DFT results

- subsurface interstitial Cl under the Si-terminated C49-TiSi2(021) surface, axes a < c < b, 1.2 Cl atoms/nm², most stable site 2.37 to 4.73 Å deep: rev-vdW-DF2 (remark: the real surface would probably be partly covered by its own adatoms; metastable, as a structure with a displaced host atom lies over 1 eV lower) height h of Cl above the top atoms of the bare surface -5.26 Å, nearest-neighbor Cl–Si distance 2.13 Å, nearest-neighbor Cl–Ti distance 2.26 Å, Bader effective charge of Cl -1.03 e
- Al-terminated γ-TiAl(110) with subsurface interstitial Cl, indices of the four-atom cell, 1.5 Cl atoms/nm², most stable site up to 2.15 Å deep: rev-vdW-DF2 (remark: metastable, as a structure with a displaced host atom lies lower) height h of Cl above the top atoms of the bare surface -2.61 Å, nearest-neighbor Cl–Al distance 2.20 Å, nearest-neighbor Cl–Ti distance 2.33 Å, Bader effective charge of Cl -1.29 e